Calculated properties

At the PBE level, orthorhombic Ca$_{12}$BiP$_2$Sb$_3$O$_3$ in Fmm2, No. 42 (remark: doubtful: it includes the strain energy of another functional's geometry) shows a formation energy of -1.61 eV atom⁻¹.
At the PBE level, In2Te3 in Imm2 shows a formation energy of -0.31 eV atom⁻¹. As measured, In2Te3 (F-43m) has a formation enthalpy of -47 kcal/mol (298 K).
According to LAK, tetragonal MgPbO$_2$ in P4/nmm, No. 129 (remark: doubtful: it includes the strain energy of another functional's geometry) has a formation energy of -2.01 eV atom⁻¹.
At the MACE-MPA-0 (machine-learned potential) level, rhombohedral In$_2$Al$_3$AsSb$_4$ in R3m, No. 160 shows a formation energy of -0.15 eV atom⁻¹.
According to PBE, In2Te2S in Cm has a formation energy of -0.36 eV atom⁻¹.
According to revTPSS, NaBiS2 in Fdd2 (remark: doubtful: it includes the strain energy of another functional's geometry) has a formation energy of -0.79 eV atom⁻¹.
At the PBE+D3(BJ) level, a sheet of 3R-NbS2 in R3m (1 layer) shows a formation energy of -1.06 eV atom⁻¹.
At the SevenNet-0 (machine-learned potential) level, rhombohedral ScInGa$_2$O$_6$ in R3, No. 146 shows a formation energy of -2.19 eV atom⁻¹.
According to PET-OMat-S+D3(BJ) (machine-learned potential), a sheet of Hf3Zr2S9Se in Cm (1 layer) has a formation energy of -1.56 eV atom⁻¹.
At the PBEsol level, TaNb3N4 in Fmm2 shows a formation energy of -1.37 eV atom⁻¹.
At the LDA level, a sheet of HfSnSe2Te2 in Pm (1 layer) (remark: doubtful: it includes the strain energy of another functional's geometry) shows a formation energy of -0.54 eV atom⁻¹.
At the PBE level, Ga4C3 in R-3m (remark: doubtful: it includes the strain energy of another functional's geometry) shows a formation energy of 0.55 eV atom⁻¹.
According to r2SCAN+rVV10, monoclinic HfZrCl$_8$ in P2, No. 3 (remark: doubtful: it includes the strain energy of another functional's geometry) has a formation energy of -2.16 eV atom⁻¹.
At the LDA level, triclinic Ga$_4$B$_2$Sb$_5$P in P1, No. 1 shows a formation energy of 0.07 eV atom⁻¹.
At the PET-MAD-S 1.6 (machine-learned potential) level, Au3Cu5Sn8 in P2/m shows a formation energy of -0.04 eV atom⁻¹.
At the PET-MAD-S 1.6 (machine-learned potential) level, orthorhombic HfZr$_2$CN$_2$ in Imm2, No. 44 shows a formation energy of -1.73 eV atom⁻¹.
At the PBE level, orthorhombic LuRuB$_4$ in Pbam, No. 55 shows a formation energy of -0.63 eV atom⁻¹.
According to r²SCAN, Al7InGa2As4Sb6 in Pm has a formation energy of -0.34 eV atom⁻¹.
According to MS2, an atomically thin sheet of Bi$_2$BrI$_5$ (remark: doubtful: it includes the strain energy of another functional's geometry) has a formation energy of -0.62 eV atom⁻¹.
According to r²SCAN, tetragonal PbSnTe$_2$ in P4/mmm, No. 123 has a formation energy of -0.38 eV atom⁻¹.
According to LDA, trigonal MgCdZnO$_3$ in P-3m1, No. 164 (remark: doubtful: it includes the strain energy of another functional's geometry) has a formation energy of -1.89 eV atom⁻¹.
According to PBE, tetragonal BaLaCuBO$_5$ in P4bm, No. 100 (remark: doubtful: it includes the strain energy of another functional's geometry) has a formation energy of -2.61 eV atom⁻¹.
According to PBE, Mg2Ag5 in C2/m has a formation energy of -0.18 eV atom⁻¹.
According to LDA, trigonal Hg$_3$Zn$_3$Se$_3$TeS$_2$ in P31m, No. 157 (remark: doubtful: it includes the strain energy of another functional's geometry) has a formation energy of -0.39 eV atom⁻¹.